## Zn₄S₃Te (R3m, rhombohedral), under 4 GPa
PBE0 results
calculated band-gap energy: 1.95 eV

## PdZrCa₂O₆ (Fm3̄m, cubic)
GGA-PBEsol results
remark: doubtful
average electron effective mass: 0.38 mₑ

## PbCaBa (Pnma, orthorhombic)
r²SCAN results
calculated minimum direct band gap: 0.551 eV

## Mn₃CaSiGe₃O₁₂ (R3̄, rhombohedral), in the CaCu₃SiGe₃O₁₂ lattice
LDA+U results
maximum site-projected spin moment: 4.627 Bohr magnetons